DFT results

compound	space group	method	result
Al1 N1 Sr1	#129	r²SCAN	DOS near E$_F$ (about ±0.2 eV) 0.173 states/eV per atom
Bi4 Cd2 Si1 Sn1	#82	vdW-DF-C09	DOS near E$_F$ (about ±0.2 eV) 0.084 states/eV per atom
Fe1 Re2 Sn3	#65	r²SCAN	DOS near E$_F$ (about ±0.2 eV) 0.617 states/eV per atom; electron spin polarization in an energy window around E$_F$ 6.53 %; largest local spin magnetic moment μ$_{spin}$ 2.752 μB
Cu2 Sn2 Zr1	#139	OFR2	DOS near E$_F$ (about ±0.2 eV) 0.400 states/eV per atom